| Formula | System | Theory | Remark | IP [eV] |
|---|---|---|---|---|
| BiAsTa2O4S4 | ultrathin sheet | HSE | doubtful | 6.93 |
| CdBr2 | ultrathin sheet, on the lattice of CdCl2 | GGA-PBE | - | 7.05 |
| MoSTe | ultrathin sheet | GGA-PBE | doubtful | 4.39 |
| Cd3ZnBr8 | ultrathin sheet | LDA | - | 7.18 |
| PtO2 | ultrathin sheet, +1.6% biaxial strain in its plane | HSE06@PBE | - | 8.01 |
| InSe | ultrathin sheet | GGA-PBE | - | 5.39 |
| NiBr2 | ultrathin sheet, +2% uniaxial strain in its plane, at right angles to a shortest lattice vector | GGA-PBEsol | - | 5.78 |
| Cd3Pb2SiCl18 | ultrathin sheet | PBEsol+D3(BJ) | - | 7.47 |